Computed values

- Fe2KIO6 [#146]: r²SCAN+rVV10 (remark: doubtful) hole eff. mass (directional harmonic avg.) 2.652 mₑ
- LuBaO6I [#149]: TASK (remark: doubtful) hole eff. mass (directional harmonic avg.) 6.834 mₑ
- CuBa2LiSb2 [#187]: MVS hole eff. mass (directional harmonic avg.) 0.203 mₑ
- MgCs2I3Cl [#71]: PBEsol (remark: doubtful) hole eff. mass (directional harmonic avg.) 3.759 mₑ
- TiSi2C3 [#156]: LAK (remark: doubtful) hole eff. mass (directional harmonic avg.) 0.814 mₑ
- Pt2HfSe5Te [#8]: r²SCAN+D3(BJ) (remark: doubtful) hole eff. mass (directional harmonic avg.) 0.716 mₑ
- HfSe2IBr [#5]: r²SCAN+D3(BJ) hole eff. mass (directional harmonic avg.) 1.745 mₑ, highest Γ-point phonon frequency of the simulation cell 316.1 cm⁻¹, mixing energy relative to HfSe2I2 and HfSe2Br2 in the C2/m structure 9.993 meV per atom
- Zn3Cd3Se2Te4 [#8]: r2SCAN hole eff. mass (directional harmonic avg.) 0.266 mₑ
- InLa2SbTe6 [#8]: r²SCAN+D3(BJ) hole eff. mass (directional harmonic avg.) 0.521 mₑ
- Zn5S4Te [I-4m2]: PBEsol hole eff. mass (directional harmonic avg.) 0.452 mₑ, G_Hill 31.44 GPa, VRH-averaged elastic modulus E 82.26 GPa, single-crystal elastic constant C11 124.8 GPa, single-crystal elastic constant C12 33.63 GPa
- PoTe3Cl4 [#8]: rev-vdW-DF2 (remark: doubtful) hole eff. mass (directional harmonic avg.) 2.029 mₑ
- VLi2CsO4 [#121]: BLYP (remark: doubtful) hole eff. mass (directional harmonic avg.) 1.457 mₑ